Computed values

| formula | symmetry | theory | remark | result |
|---|---|---|---|---|
| Cd4Te2SSe | Cm | PET-OMat-S (machine-learned potential) | - | modulus of rigidity (Hill average) 14.38 GPa; Young's modulus (Voigt–Reuss–Hill average) 38.54 GPa; ω_max(Γ) of the simulation cell 227.6 cm-1; E_mix (ref. Cd4S3Se and Cd4Te3Se, both Cm) 17.34 meV per atom; ν (Hill average) 0.341; isotropic aggregate VP 3.351 km/s |
| Ta2Co3Cu3 | Cm | PET-OMat-S (machine-learned potential) | - | modulus of rigidity (Hill average) 77.35 GPa; Young's modulus (Voigt–Reuss–Hill average) 205.2 GPa; ν (Hill average) 0.327; isotropic aggregate VP 5.017 km/s; transverse acoustic velocity vT in polycrystalline form 2.546 km/s; θD from the mean sound velocity 364.3 K |
| Fe3PtNi3 | I4mm | PET-OMat-S (machine-learned potential) | doubtful: it relaxed to a cell whose proportions differ from the given one's by over 8% | modulus of rigidity (Hill average) 63.55 GPa; Young's modulus (Voigt–Reuss–Hill average) 170.4 GPa; elastic stiffness c11 309.1 GPa; elastic stiffness c12 73.75 GPa; elastic stiffness c13 152.7 GPa; elastic stiffness c33 229.3 GPa |
| CuGa2PSe2 | I-4m2 | DFT-r2SCAN | - | modulus of rigidity (Hill average) 38.29 GPa; Young's modulus (Voigt–Reuss–Hill average) 98.28 GPa; elastic stiffness c11 136.6 GPa; elastic stiffness c12 32.13 GPa; elastic stiffness c13 58.34 GPa; elastic stiffness c33 109.2 GPa |
| Pt4NiAlCo4 | Cmmm | EAM (force field) | - | modulus of rigidity (Hill average) 57.25 GPa; Young's modulus (Voigt–Reuss–Hill average) 156.7 GPa; ω_max(Γ) of the simulation cell 310.0 cm-1; ν (Hill average) 0.369; isotropic aggregate VP 4.410 km/s; transverse acoustic velocity vT in polycrystalline form 2.012 km/s |
| Mg2Al3GaO8 | R-3m | DFT-r2SCAN | - | modulus of rigidity (Hill average) 102.5 GPa; Young's modulus (Voigt–Reuss–Hill average) 262.5 GPa; E_mix (ref. MgAl2O4 and MgGa2O4, both Fd-3m) 6.339 meV per atom; ν (Hill average) 0.281; isotropic aggregate VP 9.149 km/s; transverse acoustic velocity vT in polycrystalline form 5.051 km/s |
| MgCdTaPd9 | I4/mmm | MACE-MPA-0 (machine-learned potential) | - | modulus of rigidity (Hill average) 58.64 GPa; Young's modulus (Voigt–Reuss–Hill average) 154.7 GPa; ω_max(Γ) of the simulation cell 224.4 cm-1; E_mix (ref. Mg2TaPd9 and Cd2TaPd9, both P4/mmm) 1.142 meV per atom; ν (Hill average) 0.319; isotropic aggregate VP 4.474 km/s |
| MgHgZnS3 | Imm2 | PET-OMat-S+D3(BJ) (machine-learned potential) | - | modulus of rigidity (Hill average) 20.01 GPa; Young's modulus (Voigt–Reuss–Hill average) 54.29 GPa; ν (Hill average) 0.356; isotropic aggregate VP 4.334 km/s; transverse acoustic velocity vT in polycrystalline form 2.048 km/s; θD from the mean sound velocity 243.3 K |
| InGa2AlO6 | C2/c | SevenNet-0 (machine-learned potential) | - | modulus of rigidity (Hill average) 65.57 GPa; Young's modulus (Voigt–Reuss–Hill average) 172.6 GPa; ν (Hill average) 0.316; isotropic aggregate VP 6.672 km/s; transverse acoustic velocity vT in polycrystalline form 3.461 km/s; θD from the mean sound velocity 511.8 K |
| Nb10FeCo | I4/mmm | PET-OMat-S (machine-learned potential) | - | modulus of rigidity (Hill average) 25.84 GPa; Young's modulus (Voigt–Reuss–Hill average) 73.96 GPa; ω_max(Γ) of the simulation cell 235.3 cm-1; E_mix (ref. Nb5Fe and Nb5Co, both P4/mmm) 3.357 meV per atom; ν (Hill average) 0.431; isotropic aggregate VP 5.030 km/s |
| ordered Ir3Sn0.25Ge0.75 | P-42m | PET-OMat-S (machine-learned potential) | - | modulus of rigidity (Hill average) 96.42 GPa; Young's modulus (Voigt–Reuss–Hill average) 258.1 GPa; ω_max(Γ) of the simulation cell 276.2 cm-1; E_mix (ref. Ir3Ge and Ir3Sn, both I4/mcm) 19.19 meV per atom; ν (Hill average) 0.338; isotropic aggregate VP 4.639 km/s |
| Ba8Te2SeSI4 | Immm | PET-OMAD-S (machine-learned potential) | - | modulus of rigidity (Hill average) 15.59 GPa; Young's modulus (Voigt–Reuss–Hill average) 40.36 GPa; ω_max(Γ) of the simulation cell 161.3 cm-1; E_mix (ref. Ba4TeSI2 and Ba4TeSeI2, both Cmmm) 0.500 meV per atom; ν (Hill average) 0.294; isotropic aggregate VP 3.156 km/s |